ωB97M-V//ωB97X-D3(BJ) run on process e⁻ + Mn(CF3)(CO)5 → Mn(CO)5⁻ + CF3 (DEA, gas phase) (remark: not checked against measurements; far from the other functionals; the double hybrid and the other functionals disagree) finished: thermochemical threshold energy at 0 K = 0.45 eV
CCSD(T)//ωB97X-D3(BJ) run on the gas-phase ion-pair formation e⁻ + ReBr5 → ReBr4⁺ + Br⁻ + e⁻ (remark: not checked against measurements) finished: thermochemical threshold energy at 0 K = 6.60 eV